Computed values

Task: estimate the DFT-HSE06 result for Hf$_3$NbCN$_2$ [Imm2] (remark: doubtful: it includes the strain energy of another functional's geometry).
Answer: formation energy -1.19 eV/atom

Q: What does rMS-RPBEl give for the (10$\bar{1}$0) facet of Ag$_5$Se [P$\bar{6}$2m] (t$_{film}$ = 13.1 Å)?
A: The work function φ is 4.75 eV.

Task: estimate the DFT-r2SCAN result for Cu$_3$AsTe$_4$ [I$\bar{4}$2m].
Answer: length of lattice vector a 5.983 Å and c 11.85 Å

Q: What does r2SCAN+SOC give for the (001) surface of Pd4P [I41/a] (8.3 Å film)?
A: The work function φ is 4.50 eV.

Task: estimate the DD-RSH-CAM result for a neutral vacancy on the Li sublattice in LiCrP$_2$O$_7$ [P2$_1$] (44-atom supercell).
Answer: computed largest energy gap near the Fermi level 5.767 eV, computed energy gap between occupied and unoccupied states 2.346 eV, total spin moment per cell 11 Bohr magnetons and largest single-site spin moment (m$_{max}$) 2.650 Bohr magnetons

Task: estimate the PET-OMAD-S (machine-learned potential) result for the (100) surface of AuSn [Pnma] (17.3 Å film).
Answer: surface energy γ 0.71 J m⁻²

Q: What does DFT-r2SCAN give for the (110) surface of Pt3AuZn4 [P4/mmm] (4.0 Å film)?
A: The surface energy γ is 1.54 J m⁻².

Task: estimate the DFT-PBEsol result for a sheet of HfSnSSe3.
Answer: ionisation energy 5.99 eV

Task: estimate the DFT-HSE06 result for a neutral Pd vacancy (site 1 of 3) in PtPd3Ni4Si8 [Pm] (32-atom cell, from the pure elements) (remark: doubtful: it includes the strain energy of another functional's geometry).
Answer: formation energy 2.81 eV

Task: estimate the SevenNet-0 (machine-learned potential) result for the (110) facet of tetragonal Ru4IrNiAl4 [No. 99] (film 4.1 angstroms in thickness).
Answer: surface energy γ 2.02 J m⁻²

Task: estimate the r2SCAN+SOC result for a neutral Si antisite on the Ir site in SrIr$_2$Si$_2$ [I4/mmm] (45-atom cell, chemical potentials of the pure elements) (remark: doubtful: it includes the strain energy of another functional's geometry).
Answer: formation energy 2.87 eV

Q: What does rev-vdW-DF2 give for a neutral Nb-on-Ti antisite in TiNbSi2As2 [P4mm] (24-atom cell)?
A: The electronic density of states near the Fermi level (within about 0.4 eV) is 0.286 states/eV per atom.

Q: What does PBEsol+D3(BJ) give for LaHCl$_2$ [R3m]?
A: The computed largest energy gap near the Fermi level is 3.942 eV and the computed energy gap between occupied and unoccupied states is 3.942 eV.

Task: estimate the PET-OMat-S (machine-learned potential) result for CoNi$_2$Cu [R$\bar{3}$m].
Answer: VRH shear modulus G 81.59 GPa, VRH Young's modulus 212.8 GPa, elastic stiffness c11 322.8 GPa, elastic stiffness c12 124.9 GPa, elastic stiffness c13 99.59 GPa and elastic stiffness c33 337.3 GPa

Task: estimate the DFT-r2SCAN result for Nb$_2$CoIr [Pmn2$_1$].
Answer: formation energy -0.31 eV/atom

Task: estimate the BEEF-vdW result for In$_5$Ga$_2$As$_7$ [R3m] (remark: doubtful: it includes the strain energy of another functional's geometry).
Answer: formation energy -0.22 eV/atom

Q: What does DD-RSH-CAM give for KAs4O6Br [P6/mmm]?
A: The computed largest energy gap near the Fermi level is 5.472 eV and the computed energy gap between occupied and unoccupied states is 5.472 eV.

Q: What does DFT-r2SCAN give for MgZr$_3$Sc$_3$Sn [Pm]?
A: The transverse acoustic velocity v$_T$ in polycrystalline form is 2.832 km s⁻¹ and the θ$_D$ from the mean sound velocity is 331.2 K.

Q: What does rVV10 give for the (010) facet of Cu$_2$GeSeTe$_2$ [Imm2] (t$_{film}$ = 12.3 Å) (remark: doubtful)?
A: The electronic density of states near the Fermi level (within about 0.2 eV) is 0.304 states/eV per atom.

Q: What does N12 give for Mg$_2$CdHgSe$_4$ [Cm]?
A: The bulk modulus B is 47 GPa.

Q: What does DFT (LDA) give for a neutral O interstitial in Y$_3$ZnAl$_2$ [P4/mmm] (24-atom supercell)?
A: The electronic density of states near the Fermi level (within about 0.4 eV) is 0.545 states/eV per atom.

Task: estimate the DFT-r2SCAN result for the (100) surface of LaIr2Ga2 [P4/nmm] (8.5 Å film).
Answer: work function φ 3.95 eV

Task: estimate the DFT-r2SCAN result for Al-site Zn (site 2 of 4) in Hf$_3$WAl$_8$ [R3m] (sublattice concentration 1/32).
Answer: substitution energy E$_{sub}$ -0.24 eV

Task: estimate the DFT-PBEsol result for Cd3HgS3Se [Amm2].
Answer: length of lattice vector a 4.176 Å, b lattice parameter 8.346 Å and c 11.79 Å

Q: What does SevenNet-l3i5 (machine-learned potential) give for Ca$_3$Ir$_2$Ge$_4$ [C2/m]?
A: The bulk modulus B is 70 GPa.

Q: What does DFT-PBEsol give for the (001) facet of Ta$_2$RuPt [C2/m] (t$_{film}$ = 4.8 Å) (remark: doubtful)?
A: The electronic density of states near the Fermi level (within about 0.2 eV) is 1.095 states/eV per atom.

Q: What does DFT-HSE06 give for the (100) facet of Ti$_2$Al$_5$ [C2/m] (t$_{film}$ = 17.0 Å)?
A: The work function φ is 3.63 eV.

Task: estimate the DFT-HSE06 result for Sc substituting for Mo (next to 4 S and 2 Se) in Mo3ReS4Se4 [Imm2] (1 in 6) (remark: doubtful: it includes the strain energy of another functional's geometry).
Answer: substitution energy E$_{sub}$ -2.23 eV

Task: estimate the PET-OMat-S (machine-learned potential) result for V$_4$Al$_5$ [I4/mmm].
Answer: V/N 14.5 Å3/atom

Q: What does DFT-PBEsol give for Al$_3$GaO$_4$ [C2]?
A: The ρ is 3.476 g/cm³, the mean NN distance is 1.897 Å, the length of lattice vector a is 4.997 Å, the b lattice parameter is 8.300 Å, the c is 5.000 Å and the interaxial angle β in the conventional cell is 98.54 deg.

Task: estimate the PET-OMAD-S (machine-learned potential) result for BaMgAuGa$_2$ [Imm2] (remark: without LO-TO splitting).
Answer: top zone-centre optical mode 228 cm^-1

Task: estimate the DFT-HSE06 result for Mg$_2$STe [I$\bar{4}$2d].
Answer: V/N 27.6 Å3/atom